Simulation summary

- Sn2Si5Ge7 [Imm2], neutral Ge vacancy (site 2 of 4), 28-atom cell, from the pure elements: PET-MAD-S 1.6 (machine-learned potential) formation energy 2.25 eV
- GeSb₂S₄ [R3m], neutral vacant S site (site 2 of 4), 28-atom cell, from the pure elements: PET-OMat-S (machine-learned potential) (remark: doubtful: it includes the strain energy of another functional's geometry) formation energy 1.09 eV
- α-SnO [P4/nmm], neutral vacant O site, under -0.75% of biaxial strain in the (001) plane, 32-atom cell, O-rich: MACE-MPA-0 (machine-learned potential) (remark: doubtful: it includes the strain energy of another functional's geometry) formation energy 3.78 eV
- HfNbW₂C₃ [R3m], neutral vacant Nb site, 28-atom cell, from the pure elements: DFT-r2SCAN formation energy 4.78 eV
- La3LuO6 [Cm], neutral O vacancy (site 5 of 6), 30-atom cell, from the pure elements: DFT-r2SCAN (remark: doubtful: it includes the strain energy of another functional's geometry) formation energy 6.88 eV
- Al₂SeS [P6̄m2], neutral Se on the S site, 32-atom cell, from the pure elements: PBE+D3(BJ) formation energy 0.53 eV
- PbSiC₂ [P4̄m2], neutral vacant Si site, 32-atom cell, from the pure elements: DFT-PBE formation energy 7.00 eV
- orthorhombic PdSe2 [Pbca], neutral Cu interstitial, 24-atom cell, Se-rich: DFT-r2SCAN (remark: doubtful: it includes the strain energy of another functional's geometry) formation energy 0.84 eV
- Cu3VSe4 [P-43m], neutral Se interstitial, 32-atom cell, from the pure elements: PET-OMat-S (machine-learned potential) formation energy 2.06 eV
- zinc blende HgSe [F4̄3m], neutral Hg on the Se site, 32-atom cell, Hg-rich: DFT-PBEsol formation energy 1.49 eV
- Sb₆SeTe₈ [P1], neutral vacant Sb site (site 6 of 6), 30-atom cell, from the pure elements: PBE+D3(BJ) (remark: doubtful: it includes the strain energy of another functional's geometry) formation energy 2.11 eV
- K₂Hg₂BiSb [P6̄m2], neutral Bi on the Sb site, 24-atom cell, from the pure elements: MACE-MPA-0 (machine-learned potential) formation energy 0.19 eV
- Cu₂AlGaSe₄ [I4̄], neutral Ga on the Al site, 40-atom cell, from the pure elements: DFT-r2SCAN formation energy 0.71 eV
- Zr₂TaC₃ [P3̄m1], neutral vacant C site (next to 3 Ta and 3 Zr), 24-atom cell, from the pure elements: DFT-PBEsol formation energy 1.14 eV
- VRe₂TaO₈ [Cmmm], neutral vanadium on the Re site, 24-atom cell, from the pure elements: DFT-PBE (remark: doubtful) formation energy -3.11 eV
- Zn2SSe [C222], neutral Se vacancy, under +0.75% of biaxial strain in the (110) plane ({100} on the underlying cubic axes), 32-atom cell, from the pure elements: DFT-PBEsol (remark: doubtful: it includes the strain energy of another functional's geometry) formation energy 3.68 eV
- Bi₂SbTe₃ [P3m1], neutral Sb on the Bi site (site 2 of 4), 36-atom cell, from the pure elements: PBE+D3 (remark: doubtful: it includes the strain energy of another functional's geometry) formation energy 0.19 eV
- LiCuIn2Se4 [I-4], neutral Cu-on-In antisite (site 2 of 2), 32-atom cell, from the pure elements: PET-OMat-S (machine-learned potential) formation energy 1.75 eV
- CaGa₂P₂ [P6₃/mmc], neutral H in an interstitial position, 30-atom cell, from the pure elements: MS2 (remark: doubtful: it includes the strain energy of another functional's geometry) formation energy 1.65 eV
- ferroelectric LiNbO3 [R3c], neutral Li vacancy, 40-atom cell, from the pure elements: AM05 (remark: doubtful: it includes the strain energy of another functional's geometry) formation energy 5.17 eV
- WSe₂ [P6₃/mmc], neutral Li in an interstitial position, under -4.5% of biaxial strain in the (0001) plane, 24-atom cell, Se-rich: rev-vdW-DF2 formation energy 0.08 eV
- PbAl2S4 [Cccm], neutral H interstitial, 28-atom cell, from the pure elements: DFT-PBE (remark: doubtful: it includes the strain energy of another functional's geometry) formation energy 2.01 eV
- Pb₃STe₂ [I4/mmm], neutral vacant Pb site (next to 4 S and 2 Te), 30-atom cell, from the pure elements: SevenNet-l3i5 (machine-learned potential) formation energy 0.46 eV
- Ge₂Si [P3m1], neutral vacant Si site (site 2 of 4), 36-atom cell, Si-rich: DFT (LDA) (remark: doubtful: it includes the strain energy of another functional's geometry) formation energy 2.88 eV
- Pt₆InSb [P4/mmm], neutral vacant In site, 32-atom cell, from the pure elements: MACE-MPA-0 (machine-learned potential) formation energy 2.31 eV
- Hf₂Zr₂CN₃ [R3̄m], neutral vacant Zr site, 32-atom cell, from the pure elements: SCAN (remark: doubtful: it includes the strain energy of another functional's geometry) formation energy 3.05 eV
- rock-salt SnSb [Fm-3m], neutral Sn vacancy, 32-atom cell, Sb-rich: PET-OMAD-S (machine-learned potential) formation energy 1.31 eV
- SnSi₄C₅ [P3m1], neutral vacant Si site (site 3 of 4), 30-atom cell, from the pure elements: DFT-PBEsol formation energy 7.45 eV
- Ta₂W₂GeSi₇ [Imm2], neutral vacant Si site (site 4 of 7), 24-atom cell, from the pure elements: DFT (LDA) (remark: doubtful: it includes the strain energy of another functional's geometry) formation energy 3.45 eV
- NiCo2S4 [I41/amd], neutral Ni vacancy, 28-atom cell, from the pure elements: DFT (LDA) (remark: doubtful: it includes the strain energy of another functional's geometry) formation energy 1.84 eV
- Cd₂I₃Cl [R3̄m], neutral vacant Cd site (next to 2 Cl and 4 I), 24-atom cell, from the pure elements: r²SCAN+D3(BJ) formation energy 3.98 eV
- cubic SrTiO3 [Pm-3m], neutral O interstitial, 40-atom cell, from the pure elements: MACE-MPA-0+D3(BJ) (machine-learned potential) formation energy 3.51 eV